1. clean diamond(001)-2×1, neutral Ge atom on C's site, 1.01 nm² cell: r2SCAN+rVV10 average Ge bond length to host neighbours, layer 4 (between dimer rows) 1.81 Å, mean Ge–host bond length at a layer-4 site under a dimer row 1.75 Å, mean Ge-host bond distance (Ge in the 6th atomic layer) 1.77 Å, mean Ge–host bond length at a layer-9 site 1.77 Å